According to rev-vdW-DF2, the O3 adsorption complex on clean Rh(111) (coverage 1.01 per nm², intact) (remark: at best metastable, as a reacted form is lower in r2SCAN+rVV10) has a d_min(O_ads-Rh_surf) of 1.97 angstrom.